DFT results

At the HSE06 hybrid DFT level, oxygen vacancy with incorporated fluorine near the interface of amorphous SiO2 on amorphous InGaZnO4, model 2 (1.7 Å deep in a-SiO2, measured from interface 1) (remark: one site in one model; includes a wider rearrangement of the stack; a nearby site is lower; a lower state of another sort isn't counted; not checked against measurements) shows a passivation reaction energy referenced to F2 molecules, with the Fermi level at mid-gap of amorphous InGaZnO4 (negative = exothermic) of -4.48 eV and a reaction energy of passivation by HF with release of 1/2 H2, Fermi level at midgap of amorphous InGaZnO4 (negative = exothermic) of -1.58 eV.
At the r2SCAN-D4//ωB97X-D3(BJ) level, the reaction OBr2(g) → BrO(g) + Br(g) (remark: not checked against measurements) shows a BDE at 0 K of 1.20 eV.